ZrTe3 (space group Cmcm), (010) surface by r2SCAN+D4 => surface energy 0.15 J/m2
(310) Al1 As3 Au1 Cd1 Li3 surface (space group C2221, No. 20) by DFT-r2SCAN => surface energy 0.54 J/m2